Computed values

double perovskite La$_2$NiTiO$_6$(010), 8.3 Å thick film by PBEsol → electron affinity (EA) 4.35 eV
ThNiPb(110) [F$\bar{4}$3m], 13.9 Å thick film by r²SCAN+rVV10 → specific surface energy 1.58 J/m^2